Simulation summary

Crystal & Symmetry & Method & Mean energy of a set of vacancies [eV] \\
\hline
NbNiAl & Amm2 & r2SCAN & 2.23 \\